Simulation summary

We ran PBEsol on Ag1 O9 Os3 in P6/mmm and found that its magnetization M is 0.00 μB per atom.

When delafossite YCuO2 in R-3m is calculated with PBEsol, the magnetization M is 0.00 μB per atom.

When CsKMgPb in P4/nmm is calculated with r2SCAN, the magnetization M is 0.00 μB per atom.

When B2 C1 Eu1 Ni2 in I4/mmm is calculated with PBE, the shear modulus of elasticity is 69 GPa and the Young's modulus is 182 GPa.

When Ni3 O6 Rb1 in Cmcm (element: Ni) is calculated with PET-OMat, harmonic (on a structure that the potential relaxed and DFT didn't), the lowest Γ-point optical phonon frequency from a machine-learned potential (negative if imaginary) is 26 cm⁻¹, the highest zone-centre mode wavenumber from an ML force field neglecting LO/TO splitting is 634 cm⁻¹, the lowest cell-doubling zone-boundary phonon frequency (MLIP, imaginary modes shown as negative) is 17 cm⁻¹, the wavenumber of the largest imaginary mode from a machine-learned force field (written as negative, 0 if absent) is 0 cm⁻¹, the upper limit of the phonon spectrum predicted by an ML potential is 634 cm⁻¹ and the MLIP-predicted mean phonon wavenumber is 381 cm⁻¹.

We ran vdW-DF-cx on As2 Ba1 Mg4 Sn1 in R-3m and found that its magnetization M is 0.00 μB per atom.

We ran r2SCAN+U on Fe1 O5 Sc1 Zn2 in P6_3/mmc and found that its largest site-resolved magnetic moment is 3.78 μ_B, its saturation magnetic polarisation Js is 0.00 T and its min(E_non-FM) − EFM is -221 meV per magnetic atom.

When Bi1 Ga1 Mg2 S5 in P3m1 (gap: HSE06, wavelength: 500, thickness: 500) is calculated with r2SCAN with independent particles and HSE06's gap, at long wavelengths, the index of refraction n(λ → ∞) at the independent-particle level is 2.60 and the long-wavelength birefringence in the independent-particle approximation is 0.020.